First-principles data

formula; symmetry; case; method; remark; result
monoclinic HfO2; P21/c; Ca on Hf's site next to interstitial H, net spin 1 μB at charge 0 and 0 μB at charge -1; HISS; "one charge is never the lowest (negative U); such barriers missed their lab check, and real ones can be far lower"; ΔE_b for electron capture, q = 0 (classical, from potential energy curves along the configuration coordinate) 2.20 eV
YAG (YAG); #230; Ni dopant on an Y site; DD-RSH-CAM; -; "nearest-neighbour distance d_NN of Ni (neighbour: O), charge +2 1.96 Å; displacement of Ni from the lattice site in charge state +2 0.67 Å; nearest-neighbour distance d_NN of Ni (neighbour: O), charge +1 1.99 Å; displacement of Ni from the lattice site in charge state +1 0.69 Å; nearest-neighbour distance d_NN of Ni (neighbour: O), charge 0 2.01 Å; displacement of Ni from the lattice site in charge state 0 0.63 Å"
adsorbed Ru monomer at a type-B step (triangular microfacet) on Ag(111); -; -; r2SCAN+rVV10; the adatom is metastable, as it's lower once it enters or rearranges the surface; energy at the lower step edge relative to the terrace -0.873 eV
α-alumina; -; Ca dopant on an Al site next to the H interstitial, charge +1, spin 1/2, about C1 symmetry, nucleus: Al with 6 O at 1.79 to 2.03 Å, 2.01 Å from the atom with the most spin; HSE; -; "²⁷Al quadrupolar coupling constant 5.07 MHz; quadrupolar asymmetry parameter η_Q 0.65; atomic spin population (Voronoi partitioning) -0.007 electrons; site-projected net spin of s character (PAW sphere) -0.002 electrons; local p-channel spin population (PAW-sphere projection) -0.003 electrons; d-projected spin magnetization within the atom's PAW sphere -0.002 electrons"
4H-silicon carbide; -; Mg dopant on a Si site, 4H polytype, charge +1, C3v symmetry, local vibrational mode: the highest of 3, mostly of atoms other than the defect's Mg, 2-fold degenerate, in a phonon gap; r²SCAN; -; "greater of the fractional contributions to the mode kinetic energy from the 2 C neighbours 2.11 Å away from the Mg of the defect 0.27; fraction of the mode's kinetic energy on a C atom 2.10 Å from the defect's Mg atom 0.26; fraction of the mode's kinetic energy on a C atom 2.11 Å from the defect's Mg atom (smaller fraction of 2 such atoms) 0.07; kinetic energy distribution (KED) fraction for the Mg atom in the defect 0.05; fraction of the mode's kinetic energy on a C atom 2.15 Å from the defect's Mg atom 0.02"
an SnS-type monolayer of SnGeSe2 (Ge and Se above, Sn and Se below); -; in a form with the cell's two metals shifted opposite ways, on the polar form's lattice; r2SCAN+rVV10; not checked against measurements; total-energy difference E − E(polar) 132.28 meV per 4-atom cell
amorphous indium gallium zinc oxide with an atomic ratio of In:Ga:Zn = 3:1:1; -; "O atom (bonded to 2 In and 1 Ga; 3.48 Å from the defect) at interstitial H (charge -1; as a hydroxyl; nearest metals Ga at 2.4 Å, In at 2.5 Å, In at 2.6 Å, Ga at 2.9 Å and In at 3.1 Å)"; r²SCAN; "not checked against measurements; a learned potential made the glass; it may ionize in a larger cell; metals trap two of the electrons, and in HSE06 such forms are almost never as stable as charge +1; includes a lasting rearrangement of the glass; without the cell's charged background, about 0.2 eV higher per unit of positive charge; with the core hole its sign may differ"; "initial-state O 1s core-level binding energy shift relative to the O average in the defect-free film -0.61 eV; initial-state ΔBE(O 1s) vs. the same atom without the defect -0.38 eV"
Hf(MeCp)2Me(OMe) adsorbed on amorphous SiO2 with 4.1 Si-CH3 per nm²; -; coverage 0.69 per nm², intact; ωB97M-V//r2SCAN+rVV10; "not checked against measurements; one small patch, and a learned potential made the glass"; adsorption energy, negative when adsorption is favourable -0.92 eV